We ran EV93 on Cd2MgTe3 [No. 9] (uniaxially strained by +1% along [010]) and found that its calculated band gap is 1.79 eV.